Calculated properties

With r2SCAN+D4, we obtain for a Hg-for-Al substitution (site 1 of 2) in Al$_{2}$GaInS$_{6}$ (R3, No. 146) (1-in-6 replacement) a theoretical largest gap near E$_{F}$ of 1.563 eV and a theoretical energy gap between occupied and unoccupied states of 0.000 eV. Calculations on a Se-for-Te substitution (next to 6 Te) in PbTe$_{3}$ (P4/nmm, No. 129) (1-in-24 replacement) with r2SCAN (remark: doubtful: the k-mesh, or the interpolation on it, may be too coarse) yield an a-axis lattice constant of 4.556 Å, a unit cell dimension c of 12.92 Å and a ⟨d⟩ from the doped site to its 6 NNs of 3.125 Å. With PBEsol, we obtain for Pd$_{4}$LiSr$_{2}$Sb$_{3}$ (P$\bar{4}$m2, No. 115) an average DOS within approximately ±0.4 eV of the Fermi level of 0.438 states/eV per atom. With HSE06, we obtain for Mg2Cd2SeTe3 (Amm2) a theoretical band gap E$_{g}$ of 2.02 eV. With HSE06, we obtain for Al$_{4}$Pt$_{7}$Sn (Cm, No. 8) (mid pair) (remark: doubtful: it includes the strain energy of another functional's geometry) a pair interaction energy (negative = attractive) of 0.395 eV. With LDA (VWN), we obtain for BiIn$_{2}$Hg$_{4}$Sr$_{2}$Sb (Cm, No. 8) an average DOS within approximately ±0.4 eV of the Fermi level of 0.313 states/eV per atom. With r2SCAN, we obtain for PtPd$_{7}$Ru (Imm2, No. 44) (remark: doubtful: the cells may be in different spin or electronic states, so their differences needn't come from the stated change) a mean atomic volume of 15.0 Å³/atom. With r2SCAN, we obtain for a Mg-for-Lu substitution in scheelite-type lutetium(III) phosphate (1-in-4 replacement) a cell spin magnetic moment of 1 μ_B and a largest local magnetic moment (spin contribution) of 0.091 μ_B. Calculations on a neutral O interstitial defect in GaAuAg$_{2}$F$_{6}$ (C2/m, No. 12) (supercell of 30 atoms) with PBEsol+U yield a cell spin magnetic moment of 2 μ_B and a largest local magnetic moment (spin contribution) of 0.651 μ_B. Calculations on RhLiNa$_{2}$H$_{6}$ (Fm$\bar{3}$m, No. 225) with r2SCAN yield a mean atomic volume of 9.3 Å³/atom. With vdW-DF-cx, we obtain for ordered MgS$_{0.5}$Te$_{0.5}$ (R3m, No. 160) a theoretical largest gap near E$_{F}$ of 1.533 eV and a theoretical energy gap between occupied and unoccupied states of 1.533 eV. Calculations on chalcopyrite CuBSe$_{2}$ with HSE06 yield a formation energy per atom of -0.25 eV per atom. Calculations on the (100) surface of InAlPAs (Pmm2) (10.2 Å film) with TASK yield an electron affinity of 3.74 eV. Calculations on a neutral Cs vacancy (6-fold site) in glaserite-type Mo$_{2}$NaCs$_{3}$O$_{8}$ (supercell of 28 atoms) with AM05 yield a cell spin magnetic moment of 1 μ_B and a largest local magnetic moment (spin contribution) of 0.195 μ_B. With HISS, we obtain for a Br-for-Pb substitution (site 2 of 2) in trilead tetraoxide (Pbam, No. 55) (1-in-12 replacement) a theoretical largest gap near E$_{F}$ of 0.879 eV, a theoretical energy gap between occupied and unoccupied states of 0.761 eV, a cell spin magnetic moment of 1 μ_B and a largest local magnetic moment (spin contribution) of 0.208 μ_B. Experimentally, undoped Pb3O4 (red lead, P42/mbc) has a band gap of 2.25 eV. Calculations on a Hf-for-Sc substitution in AgNi$_{2}$Sc (P4/mmm, No. 123) (1-in-8 replacement) with SOGGA yield an average DOS within approximately ±0.4 eV of the Fermi level of 0.502 states/eV per atom. Calculations on a neutral Ca antisite on the Y site in PtYCa$_{2}$Sr (P4/mmm, No. 123) (30-atom supercell, referenced to the pure elements) with PBEsol (remark: doubtful: it relaxed to a cell whose proportions differ from the given one's by over 8%) yield a ΔE$_{f}$ of -0.04 eV. With HSE06+D3, we obtain for SnHf$_{4}$S$_{10}$ (C2/m, No. 12) an a-axis lattice constant of 13.60 Å, a lattice constant b of 3.619 Å, a unit cell dimension c of 14.01 Å, a crystal density of 5.557 g/cc, an average nearest-neighbor distance of 2.522 Å and a lattice angle β of the conventional cell of 91.56 deg. Calculations on Co$_{3}$MoTi$_{4}$(110) surface (P4/mmm, No. 123) (8.5 Å thick layer) with PBEsol yield a γ$_{surf}$ of 2.22 J/m^2. Calculations on GaNi$_{2}$Zr$_{2}$Sb(110) surface (I$\bar{4}$2d, No. 122) (8.4 Å thick layer) with PBEsol yield a γ$_{surf}$ of 2.01 J/m^2. Calculations on keithconnite (Pd$_{20}$Te$_{7}$) with r2SCAN+rVV10 yield an average DOS within approximately ±0.4 eV of the Fermi level of 0.419 states/eV per atom. Calculations on Bi$_{2}$Te$_{2}$Se (Cm, No. 8) with rVV10 yield a modulus of rigidity (Hill average) of 15.14 GPa, a Hill-averaged Young's modulus of 39.18 GPa, a formation energy referenced to the R3m phases of Bi$_{2}$Te$_{3}$ and Bi$_{2}$Se$_{3}$ of 10.81 meV atom⁻¹ and a ν (Hill average) of 0.294. Calculations on GaGeSb (R-3m) with HSE06 yield an average DOS within approximately ±0.4 eV of the Fermi level of 0.056 states/eV per atom. With r2SCAN, we obtain for ZnAcPO(100) surface (P4/nmm, No. 129) (18.3 Å thick layer) a theoretical minimum vertical band gap of 1.151 eV. With LDA+U, we obtain for praseodymium oxide iodide (Cmme, No. 67) a largest local magnetic moment (spin contribution) of 1.889 μ_B. Calculations on Li2Al2SeTe3 (C2) with PBEsol yield a mean interatomic distance between aluminum and its 4 nearest neighbouring atoms of 2.567 Å. With MACE-MPA-0 (machine-learned potential), we obtain for a sheet of TiMoSeTe3 (C2/m) (1 layer) (remark: doubtful: it includes the strain energy of another functional's geometry) a formation energy per atom of -0.55 eV per atom. With PBEsol, we obtain for a Ti-for-Cr substitution in Au$_{2}$Pd$_{3}$Cr (P2/m, No. 10) (1-in-4 replacement) an average DOS within approximately ±0.4 eV of the Fermi level of 0.773 states/eV per atom, a spin polarisation in the vicinity of the Fermi level of 9.66 %, a cell spin magnetic moment of 3.246 μ_B and a largest local magnetic moment (spin contribution) of 3.298 μ_B. Calculations on PbNb$_{5}$Ta$_{3}$ (Imm2, No. 44) with HSE06 yield a theoretical band gap E$_{g}$ of 0.00 eV. With r2SCAN, we obtain for Co3Cu4Ni (Pm) (remark: doubtful: it includes the strain energy of another functional's geometry) a formation energy referenced to the P2/m phases of Co$_{3}$Ni$_{5}$ and Co$_{3}$Cu$_{5}$ of 16.10 meV atom⁻¹. Calculations on Rh$_{3}$MnHf$_{4}$(110) surface (P4/mmm, No. 123) (4.5 Å thick layer) with HSE06 yield an average DOS within approximately ±0.2 eV of the Fermi level of 0.484 states/eV per atom, a spin polarisation in the vicinity of the Fermi level of -24.37 % and a largest local magnetic moment (spin contribution) of 3.572 μ_B. With LDA, we obtain for In$_{2}$RuMg(010) surface (Cmcm, No. 63) (10.5 Å thick layer) a work function of 2.96 eV.